DFT results

Crystal, Space group, Functional, Result
Ba₄LaRu₃O₁₂, "C2/m, #12", r2SCAN, nearest neighbours (Ru–O) 1.91 Å; nearest neighbours (La–O) 2.34 Å; nearest neighbours (Ba–O) 2.70 Å
BaGa₄O₇, "Pmn2₁, #31", r2SCAN, nearest neighbours (Ga–O) 1.81 Å; nearest neighbours (Ba–O) 2.65 Å
L12 TiRh₃, -, r2SCAN, nearest neighbours (Ti–Rh) 2.70 Å
ZnIn₄P₄S, "R3m, #160", r2SCAN+rVV10, nearest neighbours (Zn–P) 2.31 Å; nearest neighbours (Zn–S) 2.49 Å; nearest neighbours (In–S) 2.51 Å; nearest neighbours (In–P) 2.52 Å
TiSnO₄, "Cm, #8", r2SCAN, nearest neighbours (Ti–O) 1.84 Å; nearest neighbours (Sn–O) 2.03 Å
6R-TaSe₂, -, r2SCAN+rVV10, nearest neighbours (Ta–Se) 2.59 Å
SrSeO₃, "Pnma, #62", r2SCAN, nearest neighbours (Se–O) 1.70 Å; nearest neighbours (Sr–O) 2.64 Å
Li₂ZrN₂, "P3̄m1, #164", r2SCAN, nearest neighbours (Li–N) 2.09 Å; nearest neighbours (Zr–N) 2.25 Å
La11V12O36, P1, r2SCAN+U, nearest neighbours (V–O) 1.76 Å; nearest neighbours (La–O) 2.37 Å
Fe2O(SO4)2, C2/m, r2SCAN+U, nearest neighbours (S–O) 1.46 Å; nearest neighbours (Fe–O) 1.82 Å
NdTiO₃, "Pnma, #62", r2SCAN+U, nearest neighbours (Ti–O) 2.03 Å; nearest neighbours (Nd–O) 2.35 Å
BaTbAgS₃, "C2/m, #12", r2SCAN+rVV10, nearest neighbours (Ag–S) 2.57 Å; nearest neighbours (Tb–S) 2.75 Å; nearest neighbours (Ba–S) 3.07 Å
Li2MnBr4, Cmmm, r2SCAN+U, nearest neighbours (Mn–Br) 2.70 Å; nearest neighbours (Li–Br) 2.75 Å
Ba3Y(BO3)3, R-3, r2SCAN, nearest neighbours (B–O) 1.37 Å; nearest neighbours (Y–O) 2.24 Å; nearest neighbours (Ba–O) 2.67 Å
Tm₆UO₁₂, "R3̄, #148", r2SCAN, nearest neighbours (U–O) 2.08 Å; nearest neighbours (Tm–O) 2.17 Å
CoSbS, Pbca, r2SCAN, nearest neighbours (Co–S) 2.27 Å; nearest neighbours (Co–Sb) 2.51 Å